Compound  Space group  Case  experiment  Method  Remark  Largest spin moment on one atom [μB]
ilmenite-type NiTiO3  -  (11-20) slab, film 5.0 angstroms in thickness  -  LDA+U  not the ground state  1.740
FrK2CrO4  I-42m  (100) slab, film 15.9 angstroms in thickness  -  HSE06  -  0.854
NaLi2MoF6  R-3  -  -  PBEsol  -  1.917
FeBi2F8  C2/m  (001) surface, 8.8 Å film  -  r2SCAN  -  3.558
CaCrO3  -  (001)-oriented slab, approximately 8 Å thick, with S on the outermost O sites  -  HSE06  -  2.485
VOF2  P1  -  -  PBEsol  -  1.177
NdAlH6  R-3m  (11-20) slab, film 6.3 angstroms in thickness  -  PBEsol+SOC  -  2.827
Cs2NaFeCl6 double perovskite  Fm-3m  (110) surface, 7.3 Å film  -  HISS  -  4.216
WTi2O6  P-31m  (10-10) slab, film 4.3 angstroms in thickness  -  HSEsol  -  0.505
rhombohedral perovskite LaMnO3  -  -  LaMnO3 (perovskite, Pnma): ordered moment 3.9 μB (for Mn)  HSE06  -  3.676
BaVF6  R-3m  -  -  PBEsol  -  0.815
Na3CoO2  P42/mnm  (100) slab, film 4.6 angstroms in thickness  -  r2SCAN  -  1.737